r2SCAN-L run on HfPtGe (P-62m), (10-10) surface, 11.6 Å film finished: computed band gap = 0.0 eV
optB88-vdW run on BaCa₂P₂ (P3̄m1), (101̄1) slab, 10.8 Å film finished: computed band gap = 1.4 eV
HSE06 run on LaMoO₄ (C2/c), (010) slab, 5.7 Å film finished: computed band gap = 1.9 eV
HISS run on FeTa₃ (Pm3̄n) finished: computed band gap = 0.0 eV